DFT results

Within LAK on r²SCAN geometries, a Ga atom (neighbours O at 1.85, 1.87, 1.89 and 1.95 Å; nearest metal Zn at 3.12 Å; 3.78 Å from the defect) at an O vacancy (charge +2; the missing O was bonded to 3 In and 1 Ga; nearest metals In at 2.2 Å, Ga at 2.2 Å, In at 2.4 Å, In at 2.9 Å and Zn at 3.5 Å) in glassy InGaZnO4 (remark: such values missed their lab check; a learned potential made the glass) is found to have a nuclear quadrupole coupling constant C_Q of ⁷¹Ga of 18.6 MHz and an asymmetry parameter η of the electric field gradient tensor of 0.49.